Simulation summary

Calculations on Ca₃Ga₄O₉ (space group Cmm2) with r2SCAN with the gap of HSE06, with independent particles yield a 193 nm k value of the film of 0.29 and an optical constant n of the film at a wavelength of 193 nm of 2.06.
Calculations on Au₃InBi₂ (space group Cmcm) with r2SCAN+rVV10, with independent particles yield a 193 nm k value of the film of 1.76 and an optical constant n of the film at a wavelength of 193 nm of 0.97.
With r2SCAN, with independent particles, we obtain for ScRu₂B₃ (space group Cmcm) a 193 nm k value of the film of 1.99, an optical constant n of the film at a wavelength of 193 nm of 1.91 and a film thickness required to reach an optical density of 3 at 193 nm of 53 nm.
With r2SCAN+rVV10, with independent particles, we obtain for Ti₃CBi (space group Cmcm) a 193 nm k value of the film of 2.48 and an optical constant n of the film at a wavelength of 193 nm of 1.49.
With r2SCAN+rVV10, with independent particles, we obtain for Ba₃BiO (space group Pm3̄m) a 193 nm k value of the film of 1.27, an optical constant n of the film at a wavelength of 193 nm of 1.06 and a film thickness required to reach an optical density of 3 at 193 nm of 88 nm.
With r2SCAN, with independent particles, we obtain for BaMg2Sn2 (space group P4/nmm) a 193 nm k value of the film of 1.89 and an optical constant n of the film at a wavelength of 193 nm of 0.60.
With r2SCAN, with independent particles, we obtain for LiIn (space group Fd3̄m) a 193 nm k value of the film of 1.79, an optical constant n of the film at a wavelength of 193 nm of 0.29 and a film thickness required to reach an optical density of 3 at 193 nm of 68 nm.
Calculations on cubic NiP2 (space group Pa-3) with r2SCAN, with independent particles yield a 193 nm k value of the film of 2.08 and an optical constant n of the film at a wavelength of 193 nm of 1.29.
With r2SCAN+U with the gap of HSE06, with independent particles, we obtain for Ca3Mn2O7 (space group Cmc21) a 193 nm k value of the film of 1.20 and an optical constant n of the film at a wavelength of 193 nm of 2.00.
With r2SCAN with the gap of HSE06, with independent particles, we obtain for β-Gd₂B₄O₉ a 193 nm k value of the film of 0.00 and an optical constant n of the film at a wavelength of 193 nm of 1.93.
With r2SCAN, with independent particles, we obtain for MoFeB (space group Pnma) a 193 nm k value of the film of 2.49, an optical constant n of the film at a wavelength of 193 nm of 1.69 and a film thickness required to reach an optical density of 3 at 193 nm of 43 nm.
Calculations on NaFe2Si2 (space group I4/mmm) with r2SCAN, with independent particles yield a 193 nm k value of the film of 1.65 and an optical constant n of the film at a wavelength of 193 nm of 1.37.
Calculations on Sr₂Rh₃Zn (space group R3̄m) with r2SCAN, with independent particles yield a 193 nm k value of the film of 1.64, an optical constant n of the film at a wavelength of 193 nm of 1.16 and a film thickness required to reach an optical density of 3 at 193 nm of 68 nm.
Calculations on CuFe₂V₃O₁₂ (space group P1̄) with r2SCAN+U with the gap of HSE06, with independent particles yield a 193 nm k value of the film of 1.19 and an optical constant n of the film at a wavelength of 193 nm of 2.06.
Calculations on BaSrSmSbO₆ (space group F4̄3m) with r2SCAN with the gap of HSE06, with independent particles yield a 193 nm k value of the film of 0.10 and an optical constant n of the film at a wavelength of 193 nm of 2.58.
Calculations on Zn(IO₃)₂ (space group P2₁) with r2SCAN+U with the gap of HSE06, with independent particles yield a 193 nm k value of the film of 0.99 and an optical constant n of the film at a wavelength of 193 nm of 2.39.